First-principles data

According to PBE, Ge1 Mo1 Si1 [I4mm, #107] (under biaxial strain of +2% in the (001) plane, other dimensions fixed) has an energy difference ΔE with respect to the unstrained lattice of 15.35 meV atom⁻¹ and an avg. in-plane stress (+ = tension) of 8.138 GPa. According to PBEsol, K3 Nb2 O9 Ta1 [Cmmm, #65] (under biaxial strain of +1.6% in the (001) plane, other dimensions fixed) has an energy difference ΔE with respect to the unstrained lattice of 9.204 meV atom⁻¹ and an avg. in-plane stress (+ = tension) of 7.349 GPa. At the GFN1-xTB (tight binding) level, Co1 Ni3 Si8 [Cmmm, #65] ((001) plane strained biaxially by -0.5%) shows an energy difference ΔE with respect to the unstrained lattice of 0.371 meV atom⁻¹ and an avg. in-plane stress (+ = tension) of -0.643 GPa. According to SevenNet-0 (machine-learned potential), C1 N1 Nb1 Ta1 [R3m, #160] (applied [1-100]–[0001] shear of +4.5%) has an energy difference ΔE with respect to the unstrained lattice of 7.829 meV atom⁻¹ and a shear stress τ of 5.436 GPa. At the MEAM (force field) level, Co6 Fe1 Mn1 [P4/mmm, #123] ((100) plane strained biaxially by +1.2%) shows an energy difference ΔE with respect to the unstrained lattice of 2.141 meV atom⁻¹ and an avg. in-plane stress (+ = tension) of 2.490 GPa. At the PBE level, In2 N4 Sc1 Y1 [Pmm2, #25] (+1.6% uniaxial strain parallel to [100]) shows an energy difference ΔE with respect to the unstrained lattice of 2.774 meV atom⁻¹ and a uniaxial stress σ (positive in tension) of 4.356 GPa. According to PET-OMat-S (machine-learned potential), Fe2 Mn1 Si1 [Fm-3m, #225] (-1% uniaxial strain parallel to [111]) has an energy difference ΔE with respect to the unstrained lattice of 1.549 meV atom⁻¹ and a uniaxial stress σ (positive in tension) of -4.490 GPa. At the AM05 level, vacancy-ordered double perovskite Rb2SnCl6 (-1.5% uniaxial strain parallel to [110]) shows an energy difference ΔE with respect to the unstrained lattice of 0.372 meV atom⁻¹ and a uniaxial stress σ (positive in tension) of -0.260 GPa. According to PET-MAD-S 1.6 (machine-learned potential), Ni2GeSi [Pmn21] (+0.75% uniaxial strain along [001]) has an energy difference ΔE with respect to the unstrained lattice of 0.275 meV atom⁻¹ and a uniaxial stress σ (positive in tension) of 0.918 GPa. At the GFN1-xTB (tight binding) level, N1 Ti1 [P6_3/mmc, #194] (+1% uniaxial strain parallel to [11-20]) shows an energy difference ΔE with respect to the unstrained lattice of 1.098 meV atom⁻¹ and a uniaxial stress σ (positive in tension) of 3.327 GPa. According to PET-MAD-S 1.6 (machine-learned potential), ordered ZnGe0.5Si0.5N2 [P2_1, #4] (under biaxial strain of +1% in the (001) plane, other dimensions fixed) has an energy difference ΔE with respect to the unstrained lattice of 3.037 meV atom⁻¹ and an avg. in-plane stress (+ = tension) of 4.419 GPa. According to PET-OMat-S (machine-learned potential), Ge2 Si2 Ti3 W1 [Pm, #6] ((001) plane strained biaxially by -1.2%) has an energy difference ΔE with respect to the unstrained lattice of 3.363 meV atom⁻¹ and an avg. in-plane stress (+ = tension) of -2.996 GPa.